First-principles data

With mBJ, we obtain for Y4SiO8 (C2/m) (under 6 GPa) (remark: doubtful) a harmonic average of the effective mass of holes over crystal directions of 6.293 m₀.

With r²SCAN+rVV10, we obtain for CsNa4Cl5 (Immm) (remark: doubtful) a harmonic average of the effective mass of holes over crystal directions of 1.111 m₀.

Calculations on lapieite (CuNiSbS3) (biaxially strained by +0.5% in the (001) plane) with r²SCAN yield a harmonic average of the effective mass of holes over crystal directions of 0.907 m₀, a strain-induced change in total energy of 0.199 meV/atom and a mean in-plane normal stress in the tension-positive convention of 0.462 GPa.

Calculations on Au2AsPS8 (P-4) with r²SCAN yield a harmonic average of the effective mass of holes over crystal directions of 1.246 m₀.

With PBEsol, we obtain for Al2SnS (I-42d) a harmonic average of the effective mass of holes over crystal directions of 0.936 m₀, a G_H of 24.83 GPa, a Hill-averaged Young's modulus of 64.83 GPa, an elastic modulus C11 of 73.67 GPa and an elastic modulus C12 of 48.53 GPa.

With r²SCAN+rVV10, we obtain for Zr2Sn2PtSe10 (P3m1) (remark: doubtful: the gap is so narrow that the bands may be inverted) a harmonic average of the effective mass of holes over crystal directions of 1.571 m₀.

With PBEsol, we obtain for double perovskite Ba2ZnUO6 (remark: doubtful) a harmonic average of the effective mass of holes over crystal directions of 1.310 m₀.

Calculations on Mg2ZnSn3O6 (Cm) with PBEsol yield a harmonic average of the effective mass of holes over crystal directions of 0.786 m₀.

Calculations on cubic perovskite SrSiO3 ((001) biaxial strain, ε_∥ = -1.5%, ε_⊥ = 0) with PBEsol (remark: doubtful) yield a harmonic average of the effective mass of holes over crystal directions of 0.870 m₀.

Calculations on CsTlIn2ICl3 (Pm) with PBEsol (remark: doubtful) yield a harmonic average of the effective mass of holes over crystal directions of 1.916 m₀.

With r²SCAN, we obtain for Sr4HgPb2 (R-3m) a harmonic average of the effective mass of holes over crystal directions of 0.181 m₀, a G_H of 19.94 GPa, a Hill-averaged Young's modulus of 48.38 GPa, an elastic modulus C11 of 54.66 GPa and an elastic modulus C12 of 14.80 GPa.

With AM05, we obtain for InCu7O4 (C2/m) a harmonic average of the effective mass of holes over crystal directions of 1.401 m₀.